{"formula": "Pt2BiSe3", "sg": "R-3m", "case": "Sn substituting for Bi, 1 in 4", "xc": "r2SCAN+D3(BJ)", "energy of substitution [eV]": -0.17}